Computed values

We ran r²SCAN on the neutral point defect V_O in spinel MnO2 (24-atom cell) (remark: not the ground state) and found that its mean outward NN displacement Δr around the defect is 0.017 Å and its max. displacement of host atoms is 0.051 Å.
When the (11-20) facet of Ti [No. 166] (5.8 Å film) is calculated with HSE06, the N(E) within ~0.2 eV of E_F is 0.623 states/eV per atom.
We ran optB88-vdW on the point defect Si_Cu in InCuTe2 [No. 122] (1 in 8) (remark: doubtful: it includes the strain energy of another functional's geometry) and found that its substitution energy E_sub is 2.09 eV.
We ran PBEsol on Ca10N4SeS3 [P1] and found that its ΔH_f is -1.40 eV atom⁻¹.
We ran r²SCAN on the point defect Li_Si in Ni2ZrSi2 [No. 139] (1 in 10) and found that its lattice constant a is 3.748 Å, its lattice constant c is 9.645 Å, its mean distance between the dopant and its 5 nearest neighbours is 2.278 Å and its per-atom volume change ΔV/V_0 is -0.065 %.
We ran HSE06 on Bi3ScBa4O12 [No. 229] and found that its N(E) within ~0.4 eV of E_F is 0.126 states/eV per atom.
When the (10-10) surface of LaRhGa [P-62m] (18.4 Å film) is calculated with PBEsol, the E_surf is 1.21 J/m^2.
We ran LDA on Co2Ti2Y [No. 139] and found that its N(E) within ~0.4 eV of E_F is 0.869 states/eV per atom.